Computed values

Formula; Symmetry; Method; Result
NbVS4; Cmm2, #35; r2SCAN+rVV10 shifted to the HSE06 gap; "refractive index na at 589 nm 3.46; index of refraction for b-polarized light (589 nm) 2.65; real part of the refractive index for E ∥ c at 589 nm 3.15"
Nb2Te4O13; P-1, #2; r²SCAN; "Nb–O nearest-neighbor distance 1.82 Å; Te–O nearest-neighbor distance 1.86 Å"
β-Tl2TeO3; -; r2SCAN+rVV10; "average Bader volume of Tl 27.1 Å³; average Bader volume of Te 19.2 Å³; average Bader volume of O 14.9 Å³"
C2H8Cl3CuN; P-1, #2; r2SCAN+rVV10; "Nv at 300 K 4.7e+20 per cm³; separation of the two highest valence bands in the VBM spin channel 0.15 eV; absolute energy difference between the majority- and minority-spin VBMs 0.16 eV"